r2SCAN meta-GGA gives WNiB (Cmcm) a ΔHf of -0.3 eV/atom.
r²SCAN+U gives KU2O6 (P42/mmc) a ΔHf of -3.2 eV/atom.
DFT (PBE) gives NaCoPO₄ (sodium cobalt phosphate) (Aem2) a ΔHf of -1.8 eV/atom.
r2SCAN meta-GGA predicts that calcite-type indium orthoborate (R3̄c) has a ΔHf of -2.3 eV/atom.
r²SCAN+rVV10 predicts that Fe3PdN (Pm-3m) has a ΔHf of -0.2 eV/atom.
r²SCAN+D4 predicts that C₂H₅OCl (P2₁) has a ΔHf of -0.2 eV/atom.
r2SCAN meta-GGA gives Ti₂Ga₃ (P4/m) a ΔHf of -0.5 eV/atom.
r²SCAN+U gives Mn₉O₈F₂ (P2) a ΔHf of -2.0 eV/atom.
r2SCAN meta-GGA gives bonaccordite (Ni₂FeO₂(BO₃)) a ΔHf of -1.7 eV/atom.
r2SCAN meta-GGA predicts that BaHg2P2 (I41/amd) has a ΔHf of -0.6 eV/atom.
r²SCAN+U+rVV10 gives BaMnCl₄ (Cmc2₁) a ΔHf of -2.3 eV/atom.
r²SCAN+rVV10 gives NbSeBr (P4̄m2) a ΔHf of -1.1 eV/atom.
r2SCAN meta-GGA gives Dy₄MgBi₅ (P3m1) a ΔHf of -0.9 eV/atom.
r2SCAN meta-GGA gives LaTh₂O₄N (R3m) a ΔHf of -3.5 eV/atom.
r²SCAN+rVV10 predicts that CaAl2Si2-type BaMg₂As₂ (P3̄m1) has a ΔHf of -1.2 eV/atom.
DFT (PBE) gives Ta2WOs5B2 (P4/mbm) a ΔHf of -0.3 eV/atom.